Simulation summary

SmNi2Si2 (I4/mmm)
functional: r2SCAN meta-GGA
electronic DOS in a window of about ±0.4 eV centered on the Fermi energy: 1.184 states/eV per atom
spin polarization near the Fermi level: 37.07 %
maximum atom-resolved spin moment: 5.220 μB

Ba2Rh3IrSn4 (P-4m2)
functional: HSE06 hybrid DFT
electronic DOS in a window of about ±0.4 eV centered on the Fermi energy: 0.475 states/eV per atom

Hf4Mn2Ir4NiPtAl4 (I-42m)
functional: DFT (PBEsol)
electronic DOS in a window of about ±0.4 eV centered on the Fermi energy: 0.487 states/eV per atom
highest Γ-point phonon frequency of the simulation cell: 320.2 cm^-1
enthalpy of mixing ΔH_mix from the P-4m2 end members Hf2MnIr2NiAl2 and Hf2MnIr2PtAl2: -0.196 meV per atom

Y2SiS (I41/amd)
functional: DFT (PBEsol)
electronic DOS in a window of about ±0.4 eV centered on the Fermi energy: 0.290 states/eV per atom
shear modulus (VRH average): 52.41 GPa
E_Hill: 129.7 GPa
C11: 203.2 GPa
C12: 23.94 GPa
C13: 21.76 GPa

TaPd6Zn (P4/mmm)
functional: r2SCAN meta-GGA
electronic DOS in a window of about ±0.4 eV centered on the Fermi energy: 0.450 states/eV per atom

Co2PtNiAl4 (R-3m), neutral Al on the Pt site, calculated in a cell of 32 atoms
functional: r2SCAN+rVV10
electronic DOS in a window of about ±0.4 eV centered on the Fermi energy: 0.257 states/eV per atom
spin polarization near the Fermi level: 8.43 %
maximum atom-resolved spin moment: 1.239 μB

Co2Al5 (P63/mmc), Al-site vanadium (next to 6 Al and 6 Co), site fraction 1/20
functional: HSE06 hybrid DFT
electronic DOS in a window of about ±0.4 eV centered on the Fermi energy: 0.224 states/eV per atom

TiRhPdCu (Pmmm), neutral Ti on the Cu site, calculated in a cell of 32 atoms
functional: SOGGA11
electronic DOS in a window of about ±0.4 eV centered on the Fermi energy: 0.592 states/eV per atom